compound & symmetry & method & density-of-states mass of the electrons [mₑ] & electron mass in the lightest direction [mₑ] & electron mass in the heaviest direction [mₑ] & electrons' distance to the next band at their edge [eV] & density-of-states mass of the holes [mₑ] & hole mass in the lightest direction [mₑ] \\
\hline
CaZn2P2 & P-3m1 & DFT (r2SCAN) & 1.23 & 0.25 & 1.40 & 2.13 & 0.70 & 0.31 \\